First-principles data

* α-quartz silicon dioxide (space group P3_221, No. 154), S–H defect pair (S_O–H_i), charge +1, C1 symmetry, local vibrational mode: the 2nd highest of 2, a bend or wag of H across its bond to S, in a phonon gap: RPBE at r2SCAN's lattice (remark: its lab check passed, but had no case like this; may lie within the host's longitudinal optical band) harmonic wavenumber 863 cm-1
* hydrogen-terminated silicon (100)-(2×1) with one hydrogen atom at each end of every dimer, band of the Si-H stretch of SiH bonded to three Si (one mode per cell) at the reacting site before the step Si-H* + AlMe3 → Si-AlMe2* + CH4, simulation cell of 1.2 nm²: rev-vdW-DF2 harmonic wavenumber 2081 cm-1
* beta-trisilicon tetranitride, B–Si defect pair (B_Si–Si_N), charge +2, C1 symmetry, local vibrational mode: the highest of 2, mainly a stretch of N-B: PBEsol at r2SCAN's lattice harmonic wavenumber 1254 cm-1